## Si dangling bond back-bonded to three Si atoms near the Si2N2O/Si(001) interface, 1.0 Å into the Si from interface 2, total charge 0, reaction: Si• + H2O → Si-OH + H
HISS results
remark: one path at one site in one model; the bonds that change differ from those named; the released atom ends up bonded, not free; not checked against measurements
transition-state energy relative to the isolated neutral dangling bond and gas-phase H2O: 1.60 eV
FS energy referenced to the separated reactants, neutral dangling bond and gas-phase H2O: 0.02 eV

## monoclinic ZrO2 (space group P21/c), Cl on O's site next to Mg on Zr's site, charge +3, on the O site with 3 Zr at 2.05 to 2.16 Å, atom: Mg with 5 O at 1.94 to 2.18 Å and 1 Cl at 2.44 Å, part of the defect
r2SCAN ΔSCF results
remark: such values missed their lab check, which had only other elements; the frozen core may make Mg's shifts 10 to 20% too large
Mg 2p BE shift referenced to the magnesium-on-zirconium defect with charge -2: 0.96 eV
initial-state contribution to the Mg 2p core-level shift relative to substitutional Mg on the Zr site in charge state -2: 1.10 eV
final-state contribution to the Mg 2p core-level shift relative to Mg on the Zr site in charge state -2: -0.14 eV

## amorphous HfOF2, reaction HfBr3* + F* + SiBr4(g) → HfBr4* + SiFBr3(g) at a top Hf atom (originally bonded to 6 F), 1.39 nm² cell
ωB97M-V//r2SCAN+rVV10 results
remark: not checked against measurements; a state may be metastable; one site of one small amorphous model
ΔE_uptake of the ligand: 0.03 eV

## H loss from adsorbed NH3 to give NH2* and H* on the Al/Co termination of CoAl(110) after preadsorption of 6.6 AlCl/nm², 0.91 nm² cell
r2SCAN+rVV10//rev-vdW-DF2 results
remark: the same calculation in rev-vdW-DF2 missed its lab check on clean surfaces' barriers; any barrier to entering the layer is left out; the slab's lower magnetic state isn't used
Ea,app (from the gas-phase reactant): 0.05 eV

## bare monoclinic HfO2(001), surface Hf atom (bonded to 6 O and H; 1.2 Å below the adsorbate-free surface's top heavy atom) beside intact adsorbed SiH4, coverage 0.95 per nm²
r2SCAN ΔSCF on r2SCAN+rVV10 geometries results
remark: its lab check passed, but had no case like this; the surface is metastable, as it has a lower form; its calibration, in a metal, may not carry over; at best metastable, as a reacted form is lower; a bond of the surface opens; less sure for a transition metal in a compound
Hf 4f7/2 BE (vs. E_vac of the adsorbate-free surface, one-point calibration to experiment): 22.19 eV

## BPSG with an atomic ratio B:P:Si = 3:2:14 (modeled as Si28B6P4O75), reaction P-O + CH3OH → P-OCH3 + H-O of one molecule with one P-O bond, at one 1.57 Å bond picked for a low product, with the attacked P bonded to 4 O, and the leaving O to 1 P and 1 Si at an angle of 151° to the bond, at the transition state
r2SCAN+rVV10 results
remark: the glass is a bond-switching model; the highest of 2 saddles; the H passes by way of another atom; a higher saddle may lie on the way
partial charge of the attacked phosphorus from Bader analysis: 3.73 e
net atomic charge of the leaving O from Bader analysis: -1.58 e
net Bader charge on the reacting molecule's O: -1.21 e
Bader charge on the transferred H atom: 0.63 e

## rupture of the Si–O bond of Si(OSiH3)3-OH (a molecular model of SiO2) on water attack assisted by 1,2-diaminoethane in aqueous medium, 3 further explicit waters, etchant at 1 mol/L, associative path
PBE0-D3(BJ)/SMD//B3LYP-D4 results
remark: this method missed its lab check; in ωB97M-V/SMD it lies below a neighboring minimum, so is no barrier from that side
relative Gibbs energy of TS2 (hydrogen transfer, 25 °C, separated reactants as zero): 34.9 kJ mol⁻¹

## Zn4SeS3 (space group P-43m), interstitial O, an ordered alloy
DD-RSH-CAM results
remark: a lower state may be missing; this method missed its lab check on levels
no-phonon line energy for electron trapping by the defect in charge state +1: 2.99 eV
Franck–Condon relaxation energy on electron trapping by the +1 charge state: 0.70 eV
mean phonon energy Eph for capture of an electron by the +1 charge state: 69 meV
lower limit of the Huang-Rhys parameter for electron capture at q = +1: 10.2
classical barrier height Eb for radiationless electron capture at defect charge +1: 1.87 eV
PL peak position for radiative electron capture by the +1 charge state: 2.29 eV

## polar orthorhombic (Pca21) ZrO2 with Y on 3.12% of the cation sites and V on 3.12% of the cation sites, stress-free, one quasi-random Zr30YVO64 cell, uniform polarization reversal through the tetragonal structure
DFT-PBEsol results
remark: not checked against measurements
ferroelectric switching energy barrier: 23.8 meV per formula unit
E_reversed − E_initial (dopants fixed in place): -4.1 meV per formula unit
spontaneous polarization Ps (half the switched charge along c): 49.4 μC cm⁻²

## HCl-modified Ge(100) (1.6 HCl nm⁻² added to the bare p(2×2) buckled-dimer surface), recoil ejection of Cl from the surface, kick along the outward normal to the Cl atom, which has 1 Cl-Ge bond to the surface and is outermost, 1.28 nm² cell at 0 K, one trajectory after a recoil of 4.036 eV
r2SCAN molecular dynamics results
magnetization integrated over the atomic spheres of the Cl at 13.11 fs: 0.00 Bohr magnetons
magnetization integrated over the atomic spheres of the Cl at 24.1 fs: 0.00 Bohr magnetons
magnetization integrated over the atomic spheres of the Cl at 41.7 fs: 0.00 Bohr magnetons
magnetization integrated over the atomic spheres of the Cl at 61.5 fs: 0.36 Bohr magnetons
magnetization integrated over the atomic spheres of the Cl at 85.7 fs: 0.42 Bohr magnetons

## aqueous [Mo(C2H6O7P2)(H2O)4]⁺, octahedral, quartet, ligand bound by 2 phosphoryl O, protonated at alcohol O and phosphoryl O ×2; ligand, in any protonation state: 1-hydroxyethane-1,1-diphosphonate
B3LYP-D4/C-PCM with no outer waters results
r_min(Mo–O_phosphoryl): 2.082 Å
longest molybdenum–phosphoryl O bond length: 2.090 Å
shortest bond distance between molybdenum and an aqua ligand: 2.148 Å
Mo–H2O bond length (max): 2.170 Å

## zinc blende BP (space group F-43m), Bi-on-B substitution
r2SCAN with HSE06 band edges results
remark: an unsure finite-size correction
no-phonon line energy for electron trapping by the defect in charge state +2: 1.20 eV
Franck–Condon relaxation energy on electron trapping by the +2 charge state: 0.08 eV
300 K emission peak width (FWHM) for capture of a CBM electron by the +2 charge state: 0.15 eV

## C11b MoSi2 (112)[1-10] symmetric tilt GB with Ru on Mo sites, 1.22 solute atoms per nm²
DFT-r2SCAN results
smallest distance between an ruthenium atom and any silicon atom: 2.43 Å
smallest distance between an ruthenium atom and any molybdenum atom: 3.08 Å
net Bader charge of the Ru solute atom: -0.74 e
additional expansion perpendicular to the boundary plane vs. the clean boundary: 0.00 Å

## (2×2)-O_hcp/Ru(0001) at θ_O = 0.25, surface Ru atom (bonded to H and 9 Ru, and to Si of the adsorbate; 1.2 Å below the adsorbate-free surface's top heavy atom) beside intact adsorbed SiH3(NEt2), coverage 0.99 per nm²
PBEsol ΔSCF on r2SCAN+rVV10 geometries results
remark: its lab check passed, but had no case like this; at best metastable, as a reacted form is lower
Ru 3d5/2 BE (vs. EF, one-point calibration to experiment): 279.62 eV
Ru 3d5/2 binding energy shift relative to the substrate peak: -0.37 eV

## interstitial H near the interface of SiO2 on the polar faces of Al0.25Ga0.75N, 0.0 Å into the amorphous SiO2 from interface 2, the N face, (000-1), of Al0.25Ga0.75N against SiO2, bonded to 1 O at charge +1, bonded to 1 N at charge -1
HISS results
remark: one site in one model; a metastable level in HSE06; the H stays a proton, with its electrons on the stack's own atoms; its depth differs with its charge; the same calculation in HSE06 missed its lab check
E(+1/0) − EV, with EV of Al0.25Ga0.75N: 3.58 eV

## Rh/o-HfO2/Rh stack in short circuit ((001)-oriented Pca2_1 film, (111)-oriented metal), 8 cation planes thick, fcc Rh strained to fit the film, abrupt single-domain model, polarization counted from cubic fluorite
PBEsol on r2SCAN+rVV10 geometries results
remark: not checked against measurements; the electrode is strained by up to 5.8%
out-of-plane electric field in the film (negative when opposite to the polarization): 3.9 MV/cm

## fluorinated wurtzite ZnO(10-10), with 11.9 F per nm², N atom (bonded to 2 C and Si, and to Zn of the surface) of intact adsorbed SiMe2(NMe2)2, coverage 0.75 per nm²
PBEsol ΔSCF on r2SCAN+rVV10 geometries results
remark: its lab check passed, but had no case like this; the surface is metastable, as it has a lower form; a bond of the surface opens
N 1s BE (vs. E_vac of the adsorbate-free surface, one-point calibration to experiment): 405.65 eV

## hexagonal SiC (space group P6_3mc), Mo substituting for Si at the C-core basal-plane 30° Shockley partial, 4H polytype, Burgers vector 1/3⟨1-100⟩, line along ⟨11-20⟩, glide plane (0001), core structure: glide set, with its core atoms paired along the line, one defect per 12.3 Å of line
DFT-r2SCAN results
remark: this method missed its lab check in Si
segregation energy to the dislocation for charge state 0, sign chosen so that positive means attraction: 1.24 eV
segregation energy to the dislocation for charge state +1, sign chosen so that positive means attraction: 1.16 eV

## (CH3)3CNH2 adsorbed on NH-precovered Ir(111) with 7.8 NH per nm², 1.03 nm² cell
rev-vdW-DF2 results
remark: the layer has a lower arrangement that the search missed
net atoms-in-molecules (AIM) charge of the adsorbate: 0.00 e
Δφ on adsorption: -0.38 eV
upper end of the adsorbate's harmonic vibrational spectrum: 3421 cm^-1

## h-BN, Al–Be defect pair (Al_{B}–Be_{B}), at the measured lattice, charge +1, spin 1, about C1 symmetry, nucleus: N with 2 B at 1.42 to 1.44 Å and 1 Al at 1.78 Å, 2.83 Å from the atom with the most spin
r2SCAN on HSE06 geometries results
remark: in a test radical the isotropic part was over 25% off the all-electron value
a_iso(¹⁴N): 4.84 MHz
dipolar hyperfine coupling T of ¹⁴N (A∥ = A_iso + 2T): 4.68 MHz

## bare Co(0001), reaction AlMe2* → AlMe* + Me* (further dissociation; following AlMe3 → AlMe2* + Me*; the grafted Al is bonded to three Co of the surface), 0.84 nm² cell
r2SCAN+rVV10 results
transition-state interatomic distance of the Al–C bond broken in the reaction: 2.21 Å
lower limit of the transition-state imaginary frequency: 87 cm^-1

## normal spinel MgAl2O4, Ni at an interstitial site
DD-RSH-CAM results
remark: a lower state may be missing; this method missed its lab check on levels
ZPL (h⁺ capture at q = +1): 6.45 eV
reorganisation energy λ for hole capture by a centre of charge +1: 1.96 eV
mean energy of the phonons coupled to hole capture by a centre of charge +1: 68 meV
HR factor S, lower limit (h⁺ capture, charge state +1): 29.1
classical hole capture barrier from the configuration coordinate diagram (initial charge +1): 2.56 eV
peak photon energy emitted if hole capture by the +1 charge state is radiative: 4.48 eV

## bare GaP(110), etch step *PH2 + *PH → *P + PH3(g) (PH3 forming from PH2 and a neighbouring PH; once the site has reacted with 3 HBr), 1.25 nm² cell
r2SCAN+rVV10 results
remark: its k-points omit Γ, so the gap may be too wide; the product's form varies between like surfaces
theoretical HOMO–LUMO gap of the thin slab after the step (including surface states, any gaseous product removed): 1.58 eV

## wurtzite AlN alloyed with Zn and Hf at 8.33% and 8.33% of the cation sites, respectively, (0001) film at +3% biaxial strain, one quasi-random Al40Zn4Hf4N48 cell, uniform polarization reversal through the layered hexagonal structure
r2SCAN+rVV10 results
remark: this method missed its lab check; real films switch at far lower fields
theoretical intrinsic coercivity from the steepest slope of the polarization-reversal path, forward: 18.4 MV/cm
backward intrinsic coercive field (maximum-slope estimate from the switching path): 18.8 MV/cm